Calculated properties

PbTe(100)/tetragonal GeO2(100) heterojunction | r²SCAN+rVV10 with HSE06 band edges | hole barrier from PbTe into GeO2: 4.06 eV
4H-SiC covered by a-Zr0.9Al0.1O1.95 | r2SCAN (remark: a learned potential made the glass) | density of the dielectric: 5.057 g/cm3 | high-frequency dielectric constant of the insulator: 4.309